Simulation summary

In6GaAs3Sb4 (Cm) by PET-MAD-S 1.6+D3(BJ) (machine-learned potential) => G<sub>VRH</sub> 23.59 GPa, Young's modulus (Voigt–Reuss–Hill average) 61.07 GPa, Hill-averaged Poisson ratio 0.294, Vickers hardness (empirical model) 3.562 GPa, longitudinal sound speed in the polycrystalline material 3.766 km/s, aggregate shear-wave velocity V<sub>S</sub> 2.033 km/s
FeAlO<sub>4</sub> (I4<sub>1</sub>md) by PET-OMat-S (machine-learned potential) (remark: not the ground state) => G<sub>VRH</sub> 54.88 GPa, Young's modulus (Voigt–Reuss–Hill average) 145.8 GPa, elastic tensor component C<sub>11</sub> 257.1 GPa, elastic tensor component C<sub>12</sub> 41.08 GPa, elastic tensor component C<sub>13</sub> 93.78 GPa, elastic tensor component C<sub>33</sub> 331.3 GPa
Fe13In3 (Amm2) by PET-OMat-S (machine-learned potential) => G<sub>VRH</sub> 46.19 GPa, Young's modulus (Voigt–Reuss–Hill average) 123.0 GPa, ω<sub>max</sub>(Γ) of the simulation cell 291.0 cm⁻¹, Hill-averaged Poisson ratio 0.332, longitudinal sound speed in the polycrystalline material 4.696 km/s, aggregate shear-wave velocity V<sub>S</sub> 2.357 km/s
Nb<sub>8</sub>Ge (Fmmm) by PET-OMat-S (machine-learned potential) => G<sub>VRH</sub> 35.88 GPa, Young's modulus (Voigt–Reuss–Hill average) 100.4 GPa, Hill-averaged Poisson ratio 0.399, longitudinal sound speed in the polycrystalline material 5.058 km/s, aggregate shear-wave velocity V<sub>S</sub> 2.074 km/s, Debye temperature (elastic) 266.4 K
SrCaO<sub>2</sub> (I4<sub>1</sub>/amd) by DFT (PBEsol) => G<sub>VRH</sub> 67.31 GPa, Young's modulus (Voigt–Reuss–Hill average) 165.9 GPa, elastic tensor component C<sub>11</sub> 200.2 GPa, elastic tensor component C<sub>12</sub> 51.33 GPa, elastic tensor component C<sub>13</sub> 53.98 GPa, elastic tensor component C<sub>33</sub> 210.5 GPa
GeSb<sub>3</sub> (R-3m) by PET-OMat-S (machine-learned potential) => G<sub>VRH</sub> 8.09 GPa, Young's modulus (Voigt–Reuss–Hill average) 22.59 GPa, elastic tensor component C<sub>11</sub> 79.09 GPa, elastic tensor component C<sub>12</sub> 33.75 GPa, elastic tensor component C<sub>13</sub> 25.25 GPa, elastic tensor component C<sub>33</sub> 34.85 GPa
CoPt<sub>2</sub>Ni (I4/mmm) by EAM (force field) => G<sub>VRH</sub> 60.84 GPa, Young's modulus (Voigt–Reuss–Hill average) 167.3 GPa, elastic tensor component C<sub>11</sub> 287.4 GPa, elastic tensor component C<sub>12</sub> 193.4 GPa, elastic tensor component C<sub>13</sub> 202.3 GPa, elastic tensor component C<sub>33</sub> 246.4 GPa
MgLuNO (P4/mmm) by SevenNet-l3i5 (machine-learned potential) => G<sub>VRH</sub> 109.1 GPa, Young's modulus (Voigt–Reuss–Hill average) 267.4 GPa, elastic tensor component C<sub>11</sub> 296.2 GPa, elastic tensor component C<sub>12</sub> 85.48 GPa, elastic tensor component C<sub>13</sub> 87.41 GPa, elastic tensor component C<sub>33</sub> 349.1 GPa
KAgInCl<sub>6</sub> (C2) by PET-OMAD-S (machine-learned potential) => G<sub>VRH</sub> 5.71 GPa, Young's modulus (Voigt–Reuss–Hill average) 15.20 GPa, Hill-averaged Poisson ratio 0.330, longitudinal sound speed in the polycrystalline material 2.720 km/s, aggregate shear-wave velocity V<sub>S</sub> 1.370 km/s, Debye temperature (elastic) 149.3 K
AgSbS<sub>2</sub> (P2/c) by PET-OMAD-S (machine-learned potential) => G<sub>VRH</sub> 16.42 GPa, Young's modulus (Voigt–Reuss–Hill average) 44.38 GPa, Hill-averaged Poisson ratio 0.352, longitudinal sound speed in the polycrystalline material 3.490 km/s, aggregate shear-wave velocity V<sub>S</sub> 1.669 km/s, Debye temperature (elastic) 203.5 K
Mg<sub>4</sub>Zn<sub>4</sub>SeTe<sub>7</sub> (Pmm2) by HSE06 hybrid DFT => G<sub>VRH</sub> 18.01 GPa, Young's modulus (Voigt–Reuss–Hill average) 47.41 GPa, energy relative to the composition-weighted average of Mg<sub>8</sub>SeTe<sub>7</sub> and Zn<sub>8</sub>SeTe<sub>7</sub> in their Pmm2 forms 14.70 meV/atom, Hill-averaged Poisson ratio 0.316, longitudinal sound speed in the polycrystalline material 3.844 km/s, aggregate shear-wave velocity V<sub>S</sub> 1.994 km/s
TaNbS<sub>5</sub> (C2) by PET-OMAD-S (machine-learned potential) => G<sub>VRH</sub> 29.36 GPa, Young's modulus (Voigt–Reuss–Hill average) 70.95 GPa, ω<sub>max</sub>(Γ) of the simulation cell 442.9 cm⁻¹, energy relative to the composition-weighted average of Ta<sub>2</sub>S<sub>5</sub> and Nb<sub>2</sub>S<sub>5</sub> in their C2/c forms -0.947 meV/atom, Hill-averaged Poisson ratio 0.208, longitudinal sound speed in the polycrystalline material 3.966 km/s
Mg3NiO4 (Cmmm) by r2SCAN meta-GGA => G<sub>VRH</sub> 127.8 GPa, Young's modulus (Voigt–Reuss–Hill average) 309.4 GPa, maximum site-projected spin moment 1.668 μB, Hill-averaged Poisson ratio 0.211, longitudinal sound speed in the polycrystalline material 8.897 km/s, aggregate shear-wave velocity V<sub>S</sub> 5.385 km/s
Fe<sub>5</sub>Co<sub>4</sub>Pd (P4/m) by MACE-MPA-0 (machine-learned potential) => G<sub>VRH</sub> 85.79 GPa, Young's modulus (Voigt–Reuss–Hill average) 224.8 GPa, elastic tensor component C<sub>11</sub> 314.0 GPa, elastic tensor component C<sub>12</sub> 115.3 GPa, elastic tensor component C<sub>13</sub> 164.8 GPa, elastic tensor component C<sub>33</sub> 256.2 GPa
AgZn<sub>4</sub> (I4/mmm) by PET-OMat-S (machine-learned potential) => G<sub>VRH</sub> 12.53 GPa, Young's modulus (Voigt–Reuss–Hill average) 35.46 GPa, elastic tensor component C<sub>11</sub> 97.57 GPa, elastic tensor component C<sub>12</sub> 54.82 GPa, elastic tensor component C<sub>13</sub> 61.56 GPa, elastic tensor component C<sub>33</sub> 74.74 GPa
Co<sub>3</sub>Pt<sub>5</sub> (P4/mmm) by MACE-MPA-0 (machine-learned potential) => G<sub>VRH</sub> 101.6 GPa, Young's modulus (Voigt–Reuss–Hill average) 268.2 GPa, elastic tensor component C<sub>11</sub> 428.1 GPa, elastic tensor component C<sub>12</sub> 135.6 GPa, elastic tensor component C<sub>13</sub> 191.9 GPa, elastic tensor component C<sub>33</sub> 335.9 GPa